Calculated properties

According to PBEsol ΔSCF on r²SCAN+rVV10 geometries, a surface Hf atom (bonded to H and 6 O; 2.1 Å below the adsorbate-free surface's top heavy atom) beside intact adsorbed AlHMe2 on hydroxylated m-HfO2(-111) with terminal and bridging OH coverages of 2.3 and 2.3 nm⁻² (at a coverage of 0.76/nm²) (remark: its lab check passed, but had no case like this; a bond of the surface opens; less sure for a transition metal in a compound) has a core-level Hf 4f7/2 binding-energy shift (relative to the substrate's own line) of -0.02 eV.